First-principles data

formula  space group  functional  remark  enthalpy of formation [eV/atom]  experiment
ordered Zr0.5Ti0.5TaSi  Cm  hybrid DFT (HSE06)  doubtful: it includes the strain energy of another functional's geometry  -0.7  -
cubic calcium metasilicate perovskite  Pm-3m  DFT (r2SCAN)  -  -3.1  CaSiO3 (β (wollastonite), P-1): formation enthalpy -378.6 kcal/mol (298 K)
Mg3CdHg2S6  C2/m  hybrid DFT (HSE06)  -  -0.9  -
Cd2ScZn  F-43m  DFT (LDA)  -  -0.3  -
CoAg2Cu  P4/mmm  SCAN  doubtful: it includes the strain energy of another functional's geometry  0.3  -
TiCoNiAl3  I4/mmm  DFT (r2SCAN)  -  -0.6  -
Hf2Mo  P-3m1  DFT-PBEsol  -  0.0  -
Ti3S2Se3Te  P3m1  hybrid DFT (HSE06)  doubtful: it includes the strain energy of another functional's geometry  -1.3  -
ordered Sn0.125Ge0.625Si0.25  P3m1  DFT (LDA)  doubtful: it includes the strain energy of another functional's geometry  0.1  -
scheelite-type sodium bismuth tungstate  I-4  MS-B86bl  -  -1.8  -
Ti2TaNi  P4/mmm  RPA@r2SCAN  -  -0.2  -
L21 MnFe2Ga  -  PET-OMat-S (machine-learned potential)  not the ground state  -0.1  -
InGaAl2P4  Amm2  WC  -  -0.4  -
CsAg2Br3  Immm  WC  -  -1.0  -
Sr2CaF6  Immm  r2SCAN+D3(BJ)-ATM  -  -4.3  -
Ag3NbSeTe3  R3m  PET-OMat-S (machine-learned potential)  -  -0.2  -
Ta4Al  I4/m  SevenNet-0 (machine-learned potential)  doubtful: it relaxed to a cell whose proportions differ from the given one's by over 8%  -0.1  Ta4Al (phase not stated): formation enthalpy -43.5 kJ/mol (298 K, Knudsen effusion mass spectrometry)
LaY2In3  P4/mmm  rMS-RPBEl  doubtful: it includes the strain energy of another functional's geometry  -0.6  -
InGaAsP  Cc  hybrid DFT (HSE06)  -  -0.4  -
BaV2F6  P-31m  TM  not the ground state  -3.1  -
Zr4CSb2P  P-3m1  PET-OMat-S (machine-learned potential)  -  -0.9  -
ordered VGe0.5Sn0.5  Pmm2  rev-vdW-DF2  -  0.1  -
AlVGe  P4/nmm  r2SCAN+D3(BJ)-ATM  -  -0.3  -
MgIn2SiO6  R3  RPA@r2SCAN  -  -2.4  -